Computed values

W substituting for Sc (W_Sc) (6-fold site) in cubic IrSc2 (space group Fd-3m) (1 in 16) was studied in PBEsol, where its DOS within ~0.4 eV of E_F equals 0.808 states/eV per atom.
Within HSE06, a neutral In-on-Pt antisite (In_Pt) (site 2 of 3) in tetragonal InPt4La2Si3 (space group P-4m2) (30-atom cell) is found to have a DOS within ~0.4 eV of E_F of 0.379 states/eV per atom.
Hf5ZrRu6 (space group Cmmm) was studied in optB88-vdW, where its DOS within ~0.4 eV of E_F equals 0.307 states/eV per atom.
cubic InPt (space group Pm-3m) was studied in r2SCAN, where its DOS within ~0.4 eV of E_F equals 0.332 states/eV per atom.
Ni substituting for Au (next to 6 Sb) in Au4GeSb3 (space group Pm-3m) (1 in 16) was studied in HISS, where its DOS within ~0.4 eV of E_F equals 0.333 states/eV per atom.
W substituting for Nb (W_Nb) in hexagonal Co6NbTi (space group P-6m2) (1 in 6) was studied in PBEsol, where its DOS within ~0.4 eV of E_F equals 1.320 states/eV per atom.
Within HSE12s, a neutral La vacancy (V_La) (site 1 of 2) in monoclinic La6CO5 (space group C2/m) (36-atom cell) is found to have a DOS within ~0.4 eV of E_F of 0.270 states/eV per atom.
A neutral S vacancy (next to 6 Y) in Y4ScS5 (space group I4/mmm) (50-atom cell) was studied in HSE06, where its DOS within ~0.4 eV of E_F equals 0.409 states/eV per atom.
Within MS1, Sb substituting for Nb (Sb_Nb) in cubic Laves phase Cr2Nb (1 in 8) is found to have a DOS within ~0.4 eV of E_F of 0.862 states/eV per atom.
Within r2SCAN, Se substituting for Si in 1T-SiTe2 (space group P-3m1) (5.56% Se) (remark: doubtful: the k-mesh, or the interpolation on it, may be too coarse) is found to have a DOS within ~0.4 eV of E_F of 0.352 states/eV per atom.
Within PBEsol, orthorhombic PdTiP (space group Pnma) is found to have a DOS within ~0.4 eV of E_F of 0.737 states/eV per atom, an arithmetic mean of the Voigt and Reuss shear moduli of 72.94 GPa, a Hill Young's modulus E_H of 194.3 GPa, a Hill-averaged Poisson ratio of 0.332, a longitudinal sound speed in the polycrystalline material of 6.279 km/s and a polycrystalline shear wave velocity of 3.151 km/s.
Cd substituting for Mg (13-fold site) in Mg3Sc4Cu (space group P4/mmm) (1 in 12) was studied in r2SCAN+D3(BJ), where its DOS within ~0.4 eV of E_F equals 0.873 states/eV per atom.